DFT results

[r²SCAN+rVV10] BaB2S4 (No. 9): density = 3.25 g/cm³, decomposition energy (negative if stable) = -21 meV per atom, cohesive energy of the solid = 5.04 eV per atom
[r²SCAN] Y2MnOs3 (No. 194): heat of formation = -0.32 eV per atom
[r²SCAN+rVV10] AgTe2(101) slab (No. 12): WF = 4.73 eV
[r²SCAN] Hf3Al (No. 194): volume per atom = 20.2 Å3/atom
[r²SCAN] Sc6Sn2O (No. 225): volume per atom = 20.0 Å3/atom
[r²SCAN] Ca10AlTi8NbSi10O50 (No. 2): modulus of rigidity (G) = 74 GPa, Young's modulus E = 188 GPa
[r²SCANh] Cu8TlAl27As18Se18 (No. 115): heat of formation = -0.70 eV per atom
[r²SCAN+rVV10] Sr3Ga2As4 (No. 15): modulus of rigidity (G) = 29 GPa, Young's modulus E = 73 GPa
[r²SCAN+rVV10] Bi2SnS4 (No. 166): bulk elastic modulus = 39 GPa
[r²SCAN] SrCu2Se2 (Pnma): volume per atom = 20.4 Å3/atom
[r²SCAN] AuInO2 (No. 166): magnetic moment per atom = 0.00 μB/atom
[HSE06] La3Bi3O11 (No. 201): theoretical bandgap = 0.00 eV
[HSEsol] Cu8In4Al4Te15Se (P1): magnetic moment per atom = 0.00 μB/atom
[r²SCAN] Nb2Ni3Si(11-22) slab (No. 194): surface energy σ = 2.57 J/m2
[RPBE] LaFe2Al10(001) slab (No. 63): energy of hydrogen adsorption with the revised Perdew–Burke–Ernzerhof (RPBE) functional = -0.45 eV, CH3 adsorption energy using the revised PBE functional of Hammer, Hansen and Nørskov = 0.20 eV, RPBE ΔΔE_ads (H − CH3) = -0.66 eV
[r²SCAN+U] VWO4 (Pbcn): heat of formation = -2.28 eV per atom
[r²SCAN] La2SnTe (C2/c), (24-1) surface: WF = 3.56 eV
[HSE06] BiAlO3 (R3m): theoretical Eg^dir = 4.13 eV, theoretical SOC-corrected band gap = 3.67 eV
[r²SCAN] YCu6O8(111) slab (No. 225): DFT-r2SCAN adsorption energy of atomic hydrogen = -1.59 eV
[r²SCAN+rVV10] Ca16Mg7WBi16 (No. 1): heat of formation = -0.79 eV per atom
[r²SCAN] V4GaC3 (No. 194), isolated F solute atom: solution energy of F on the C site = -2.24 eV, heat of solution of fluorine on the carbon sublattice at the solubility limit = 1.75 eV, F_C defect relaxation volume ΔV_rel = 5.1 Å^3
[r²SCAN] YPu3O8 (No. 166): density = 10.21 g/cm³
[r²SCAN+rVV10] Ba7Pt5 (No. 12), H(i): binding energy of an extra hydrogen atom to the host lattice = 0.48 eV, volume change on inserting one H atom = 4.1 Å^3, difference in total cell magnetic moment (with minus without one interstitial H atom) = 0.00 Bohr magnetons
[HSE06] Ba3H5I (No. 63): theoretical Eg^dir = 3.62 eV
[r²SCAN] MnFe4(015) slab (No. 69): surface energy σ = 2.06 J/m2
[r²SCAN] IrO3 (No. 167), He(i): binding energy of an extra helium atom to the host lattice = -1.61 eV, volume change on inserting one He atom = 9.0 Å^3, difference in total cell magnetic moment (with minus without one interstitial He atom) = 0.00 Bohr magnetons
[r²SCAN] HfTaN(110) slab (No. 129): WF = 3.86 eV
[r²SCAN+rVV10] Ti2ReOs(111) slab (No. 225): surface energy σ = 3.70 J/m2
[r²SCAN] Nb4NiGa(201) slab (No. 124), NSP calculation: surface energy σ = 2.53 J/m2
[GGA-PBEsol] TiCuAl (No. 74): largest local moment = 0.65 Bohr magnetons, magnetization = 0.24 T, modulus of the electron spin polarization P(EF) = 21 %, ferromagnetic stabilization energy relative to the lowest competing magnetic order = 11 meV per magnetic atom
[r²SCAN] HfPd4In3(114) slab (No. 139): WF = 4.42 eV
[r²SCAN+rVV10] RbZnAs (P-6m2): bulk elastic modulus = 37 GPa